Ba₂Au₄AgZn₃ (C222, #21), Sr_Ba, 1 of 6 replaced
functional: DFT-PBEsol
substitutional energy: 0.01 eV

VFePt₂(1 0 0) (Pmmn, #59), film 8.6 angstroms in thickness
functional: BEEF-vdW
remark: doubtful
near-Fermi-level density of states (DOS, window half-width ≈ 0.2 eV): 0.743 states/eV per atom
spin polarization P close to the Fermi level: -49.59 %
maximum spin magnetic moment on a single atom: 2.877 μ_B

ordered In₁.₅Al₀.₅O₃ (P6̄m2, #187)
functional: r2SCAN+rVV10
remark: doubtful
mh* (harmonic average over directions): 4.896 m0

Ni₂AuZn(1 0 0) (I4̄m2, #119), film 5.6 angstroms in thickness
functional: DFT-PBEsol
near-Fermi-level density of states (DOS, window half-width ≈ 0.2 eV): 1.310 states/eV per atom

CaAgAl₆ (P4/mmm, #123), neutral Ag_Ca, 32-atom simulation cell
functional: DFT-HSE06
near-Fermi-level density of states (DOS, window half-width ≈ 0.4 eV): 0.255 states/eV per atom

Pt₂ZnGe₂(101̄0) (P3̄m1, #164), film 11.2 angstroms in thickness
functional: DFT-PBEsol
WF: 4.82 eV

La₂FePdO₆ (R3̄, #148)
functional: HSE12s
remark: not the ground state
maximum spin magnetic moment on a single atom: 4.200 μ_B

Fe₃Co₂PtNi₆ (Pmm2, #25), neutral Ni_Fe (next to 2 Co and 10 Ni), 48-atom supercell, referenced to the pure elements
functional: SevenNet-0 (machine-learned potential)
defect formation enthalpy ΔHf: 0.24 eV

PtAgCu₂ (R3̄m, #166), Co_Pt, 12.5% Co substitution
functional: DFT-r2SCAN
remark: doubtful
total spin moment ms of the cell: 2.289 μ_B

LaRuNAs(1 0 0) (P4/nmm, #129), film 4.0 angstroms in thickness
functional: r2SCAN+SOC
WF: 3.13 eV

BaYNO (Pca21)
functional: SevenNet-0 (machine-learned potential)
E_f: -2.02 eV per atom

SrMgHfPt2 (I-4m2), Co substituting for Pt, 1 in 10
functional: HISS
near-Fermi-level density of states (DOS, window half-width ≈ 0.4 eV): 0.447 states/eV per atom

BaCaAsF, (101) film, about 8 Å thick (on the ordered crystal's own axes), with Cd for the outermost Ca
functional: sX-LDA
calculated band gap: 1.44 eV

Pt4NiCo5 (Cmmm)
functional: PET-OMat-S (machine-learned potential)
bulk modulus B: 154 GPa

Ta₈W (I4/mmm, #139), neutral Nᵢ, 27-atom host supercell, W-rich regime
functional: optB88-vdW
remark: doubtful: it includes the strain energy of another functional's geometry
defect formation enthalpy ΔHf: -2.97 eV

Sc₄BiTe₃ (I4/mmm, #139)
functional: PET-OMat-S (machine-learned potential)
E_f: -0.99 eV per atom

Mo₃Rh₅ (Amm2, #38), neutral Vac_Mo (site 3 of 3), 32-atom simulation cell
functional: r2SCAN+rVV10
near-Fermi-level density of states (DOS, window half-width ≈ 0.4 eV): 0.801 states/eV per atom

BaPtSn₃ (I4mm, #107), Sb_Sn (8-fold site), 1 of 15 replaced
functional: DFT-PBEsol
substitutional energy: 0.09 eV

Sc₅Si₂Te₂(0 0 1) (Cmce, #64), film 10.8 angstroms in thickness
functional: DFT-HSE06
WF: 2.83 eV

La₂Cd₃Ga₂ (C2/m, #12)
functional: DFT-HSE06
E_f: -0.49 eV per atom

SrCuIn₃(1 0 0) (I4mm, #107), film 9.0 angstroms in thickness
functional: optPBE-vdW
remark: doubtful: it includes the strain energy of another functional's geometry
surface energy per unit area: 0.71 J/m2

Pb4Sn2Se3Te3 (P1), neutral Se vacancy (site 1 of 3), 24-atom cell, from the pure elements
functional: DFT (LDA)
remark: doubtful: it includes the strain energy of another functional's geometry
defect formation enthalpy ΔHf: 2.52 eV

Rh₃Sn₄(112̄0) (R3̄m, #166), film 10.2 angstroms in thickness
functional: DFT-PBEsol
surface energy per unit area: 1.27 J/m2

LaScNi₂Sn₂ (P3̄m1, #164), As_Sn, 12.5% As substitution
functional: GAM
near-Fermi-level density of states (DOS, window half-width ≈ 0.4 eV): 0.735 states/eV per atom

LaYAuZn (F4̄3m, #216), neutral La_Au, 32-atom simulation cell
functional: DFT-r2SCAN
mean outward displacement of first-shell atoms from the defect site: 0.120 Å
displacement d_max of the most displaced host atom: 0.312 Å

Pd₄Ni₂Ge₂Si(0 1 0) (Amm2, #38), film 5.4 angstroms in thickness
functional: HISS
remark: doubtful: it includes the strain energy of another functional's geometry
surface energy per unit area: 1.74 J/m2

Y₂Ta₂C₃ (P1̄, #2), neutral Vac_C (next to 2 Ta), 35-atom supercell, referenced to the pure elements
functional: DFT-HSE06
remark: doubtful: it includes the strain energy of another functional's geometry
defect formation enthalpy ΔHf: 2.07 eV

Sr₂RuNbO₆ (Fm3̄m, #225), Pd_Ru, 1 of 4 replaced
functional: mBEEF
remark: doubtful: a missing or small moment may come from starting with too little spin, or none
spin polarization P close to the Fermi level: -62.23 %
total spin moment ms of the cell: 2.864 μ_B
maximum spin magnetic moment on a single atom: 0.776 μ_B

SrCoTeO₅(1 1 0) (C2/c, #15), film 10.4 angstroms in thickness
functional: PBEsol+DMFT
max. long-lived d moment (PM state): 2.880 μ_B
max. instantaneous d moment: 2.907 μ_B

InMnF₃(1 0 0) (Ama2, #40), film 8.1 angstroms in thickness
functional: DFT-r2SCAN
remark: not the ground state
magnetization M: 1.00 μB/atom

Sr2ZnNAs (P21/m), (100) surface, 6.5 Å film
functional: HSE12s
ionisation energy: 2.55 eV

Ga₂Al₃As₃Sb₂ (I4̄m2, #119)
functional: PET-MAD-S 1.6 (machine-learned potential)
Hill shear modulus: 35.00 GPa
Young's modulus (Voigt–Reuss–Hill average): 87.71 GPa
elastic stiffness constant C11: 111.5 GPa
elastic stiffness constant C12: 23.07 GPa
elastic stiffness constant C13: 42.85 GPa
elastic stiffness constant C33: 92.42 GPa